First-principles data

trigonal Zn2Cu2Ba3P4 [P-3m1, No. 164] / DFT-r2SCAN / solar absorptance αs (opaque) 65 % / visible transmittance T_vis at a film thickness of 10 nm 35 % / width of the hyperbolic region 0.00 eV / interband ε2 averaged over 800–2500 nm 0.96